DFT results

When Ga4Te5 in R32 is calculated with r²SCAN+rVV10, the mass density is 5.62 g/cc, the E_compound − E_competing phases is 65 meV/atom and the E_coh is 3.07 eV/atom.
When Sc₄AlP₅ in I4/m, tetragonal is calculated with r²SCAN, with independent particles, the imaginary part of the film's refractive index at 365 nm is 2.14 and the n_film(365 nm) is 2.98.
We ran Boltzmann equation in r²SCAN on Sm3NbO7 in P21/c (temperature: 300) and found that its r2SCAN average phonon linewidth-to-frequency ratio at 300 K is 2.6 % and its off-diagonal share of the lattice thermal conductivity at 300 K from r2SCAN Boltzmann transport is 23.98 %.
When Th₃N₂ in P3̄m1, trigonal is calculated with DFT-r2SCAN, the formation enthalpy is -1.3 eV/atom.
We ran Boltzmann equation in the hybrid HSE06 on LiNbO₂ (lithium niobite) in R3m, rhombohedral (temperature: 300) and found that its HSE06 lattice thermal conductivity κ_lat at 300 K, averaged over x, y and z is 17.7 W m⁻¹ K⁻¹, its lattice thermal conductivity along the least conductive direction at 300 K (BTE, HSE06) is 5.63 W m⁻¹ K⁻¹, its anisotropy factor κ_lat(max)/κ_lat(min) at T = 300 K from the BTE with the HSE06 hybrid functional is 4.21, its average phonon linewidth-to-frequency ratio at 300 K from the Boltzmann transport equation with HSE06 is 2.55 % and its relative weight of the Wigner coherence term in κ_lat at 300 K (BTE with the HSE06 hybrid functional) is 1.25 %.
When Cs₂RbGaOS₂ in P2₁/c, monoclinic is calculated with DFT-HSE06, the phonon thermal conductivity in the direction of highest conductivity at 300 K from HSE06 Boltzmann transport calculations is 0.34 W m⁻¹ K⁻¹.
We ran DFT-r2SCAN on KNaLiP₇ in P1̄, triclinic and found that its net spin moment is 0.0 μ_B/atom.
We ran DFT-r2SCAN on ErGa₇ in Fm3̄m, cubic (remark: 4f moments left out) and found that its net spin moment is 0.0 μ_B/atom.